Calculated properties

With transition-state theory on ωB97M-V//r²SCAN+rVV10 with a CCSD(T) cluster correction, we obtain for the reaction O-H* + O-SiCl3* → (O)2SiCl2* + HCl (later ligand exchange; following O-H* + SiCl4 → O-SiCl3* + HCl; the grafted Si is bonded to one O of the surface) on α-cristobalite SiO2(101) terminated by 4.9 non-geminal single silanol groups per nm² (1.63 nm² surface cell) (remark: r2SCAN+rVV10 missed its lab check on barriers) a log10 of k in 1/s for the activated step at a temperature of 100 °C of -8.6, a log10 of k in 1/s for the activated step at a temperature of 200 °C of -4.3, a log10 of k in 1/s for the activated step at a temperature of 300 °C of -1.6 and a log10 of k in 1/s for the activated step at a temperature of 400 °C of 0.4.